Q: What does ωB97M-V//PBE0-D3(BJ) give for the gas-phase reaction Al2(CH3CH2CH2CH2)2(CH3)4 → 2 Al(CH3CH2CH2CH2)(CH3)2 (remark: not checked against measurements)?
A: The ΔHd at 298 K (dissociation) is 81.8 kJ/mol.

Task: estimate the r2SCAN on r2SCAN+rVV10 geometries result for a surface Mo atom (bonded to H and 10 Mo; level with the adsorbate-free surface's top heavy atom; one of 2 alike) beside reacted PhSH (split into C6H5S (on Mo) and H (on Mo)) on clean (110) surface of molybdenum (adsorbed at a surface density of 0.89 × 10¹⁴ per cm²) (remark: other products may be lower).
Answer: Bader charge on Mo in the ground state 0.09 e and net Bader charge of the core-ionized molybdenum atom, core-hole charge included -0.35 e

Task: estimate the r2SCAN-D4//ωB97X-D3(BJ) result for the gas-phase dissociative electron attachment e⁻ + Al(NCO)3 → Al(NCO)2 + NCO⁻ (remark: not checked against measurements).
Answer: thermochemical threshold at 0 K 1.76 eV

Task: estimate the r2SCAN molecular dynamics result for one impact of a neutral 25 eV Ar atom on bare Ru(0001) slab (impact along the surface normal, target point offset 0.1 Å from the center of the largest top-layer opening, initial lateral distances 1.46 and 1.58 Å to top Ru atoms, substrate temperature 0 K, depths referenced to the highest host atom, positive inward) (remark: one trajectory, not a mean).
Answer: substrate kinetic energy Ek at 177.2 fs 5.91 eV

Task: estimate the r2SCAN with HSE06 band edges result for In on Hf's site in HfO2 in Pca21 (with the pure elements as reservoirs) (remark: not checked against measurements).
Answer: midgap formation energy 5.95 eV and equilibrium charge state for a mid-gap Fermi level -1 e

Q: What does rev-vdW-DF2//r2SCAN+rVV10 give for the reaction O-H* + Ru(PhEt)(Et-chd) → O-Ru(PhEt)(Et-chd·H)* (Ru(PhEt)(Et-chd) = (1-ethyl-1,4-cyclohexadiene)(ethylbenzene)ruthenium) on methylated amorphous SiO2 (a model of SiOCH), with 2.8 Si-CH3 and 1.4 OH per nm² (1.45 nm² cell) (remark: not checked against measurements; one patch of a glass that a learned potential made; the slab may have a lower form)?
A: The reaction energy before product desorption, relative to the separated reactants is -0.46 eV.

Task: estimate the RPBE//rev-vdW-DF2 result for C2H2(a) → CHC(a) + H(a) on NiAl(110)-Al/Ni (remark: not checked against measurements).
Answer: reaction energy for separately adsorbed reactants and products 0.63 eV

Q: What does r2SCAN-D4//ωB97X-D3(BJ) give for the gas-phase reaction RuO4 + Si(OOH)(OSiH3)3 → RuO3(OOSi(OSiH3)3)(OH) (second reactant: a molecular model of a hydroperoxide; surface modeled: silica) (remark: not checked against measurements)?
A: The enthalpy of the singlet transition state relative to the separated reactants at 298 K is 63.1 kJ/mol.